DFT results

| compound | symmetry | system | method | remark | result |
|---|---|---|---|---|---|
| Pd2Ir2S5 | R-3m | - | r²SCAN+rVV10 | - | computed energy band gap 0.00 eV |
| CNiV | P1̄, triclinic | - | DFT-r2SCAN | - | computed energy band gap 0.00 eV |
| Ag₄SSe | P2₁, monoclinic | - | HSE06+D3 | - | HSE06 bulk modulus 74 GPa; shear modulus (HSE06) 14 GPa; HSE06 Young's modulus 38 GPa; average sound velocity 1.47 km s⁻¹; minimum shear modulus 8.0 GPa |
| Mn2Pd6B | P4/mmm | (101) surface | DFT-r2SCAN | - | workfunction 4.47 eV |
| FeSc3O6 | C2/c | - | r²SCAN+U | - | net magnetic moment μ 0.00 Bohr magnetons per atom |
| CrSi₂Zr₂ | P4/mbm, tetragonal | double counting: fixed, bands: r2scan, kelvin: 600 | r²SCAN+DMFT at 600 K with a fixed double counting | - | magnetic-ion contribution to the states at the poorer edge of the DMFT gap (0 if there is no gap or a wide band sets it) 0.00 % |
| NbVS6 | Pm | (10-1) surface | r²SCAN+rVV10 | may be polar | E_surf 0.34 J/m2 |
| BaZnW2Te6 | C2/m | - | DFT-r2SCAN | - | ρ 6.98 g/cm³; E_hull (compound itself excluded from the hull) 75 meV per atom; energy of cohesion 3.84 eV per atom; density of states at the Fermi level 0.15 per eV per atom |
| Ti2SiO6 | P222 | - | DFT-r2SCAN | - | net magnetic moment μ 0.00 Bohr magnetons per atom |
| Cd₂CoO₄ | Fd3̄m, cubic | - | r²SCAN+U | - | E_f -1.05 eV per atom |
| Cs₂Ge₃Pt | P6₃/mcm, hexagonal | no spin | DFT-r2SCAN | - | E_f -0.31 eV per atom |
| RuNbO5 | P-1 | - | r²SCAN+rVV10 | - | E_f -1.96 eV per atom |
| AcFeO₆PaSr | Pc, monoclinic | - | r²SCAN+U | - | E_f -3.28 eV per atom |
| Ba₂CuN₃Zr | P4/mmm, tetragonal | - | DFT-r2SCAN | the magnetic order is undecided | largest atomic magnetic moment 0.17 μB; volume magnetization μ_0M 0.01 T; abs((N_↑ − N_↓)/(N_↑ + N_↓)) at E_F 55 %; energetic preference for ferromagnetism over the lowest-lying alternative ordering 0.0 meV per magnetic atom |
| MnTiTe2 | P-3m1 | - | r²SCAN+rVV10 | - | ρ 6.04 g/cm³; E_hull (compound itself excluded from the hull) 263 meV per atom; energy of cohesion 3.78 eV per atom; density of states at the Fermi level 0.54 per eV per atom |
| YCoSi2 | Cmcm | (101) surface, no spin | DFT-r2SCAN | - | workfunction 4.30 eV |
| BaCu₂S₃Sr | Pnma, orthorhombic | - | DFT-r2SCAN | - | volume per atom 22.3 Å³ per atom |
| Ag₄S₃Zn | P1̄, triclinic | - | r²SCAN+rVV10 | - | computed energy band gap 0.61 eV |
| PbGeF6 | R-3 | - | DFT-r2SCAN | - | G 11 GPa; E-modulus 27 GPa |
| Fe9P | P63/mmc | - | DFT-r2SCAN | - | computed energy band gap 0.00 eV |
| Sc₃Se₄ | I4₁32, cubic | - | r²SCAN+rVV10 | - | E_f -1.95 eV per atom |
| GeSc₃ | P2₁/m, monoclinic | - | DFT-r2SCAN | - | ρ 4.00 g/cm³; E_hull (compound itself excluded from the hull) 125 meV per atom; energy of cohesion 4.48 eV per atom; density of states at the Fermi level 0.40 per eV per atom |
| CsFeO₂ | Pnma, orthorhombic | - | r²SCAN+U | - | ρ 4.86 g/cm³; E_hull (compound itself excluded from the hull) -108 meV per atom |
| NbO2 | I41/a | (110) surface | DFT-r2SCAN | - | E_surf 1.05 J/m2 |